First-principles data

crystal  system  method  remark  segregation energy from a substitutional site in bulk Ru (negative if bound) [eV]
Ni at the coincidence interface of Ru(0001) with O-terminated α-quartz SiO2(0001)  substituting on the most compressed Ru site, one solute atom per 0.82 nm², matched at 13:4 surface cells, rotated by 13.9°, SiO2 strained by -0.9% and -0.9%  DFT (r2SCAN)  not checked against measurements; an idealized interface, with no sites tried inside the SiO2  -0.38
(21-31) twin in hcp Ru doped with Ag at the boundary  solute on the Ru site 0.2 Å away from the interface plane, boundary area of 0.93 nm² per solute atom  DFT (r2SCAN)  this method missed its lab check  -0.95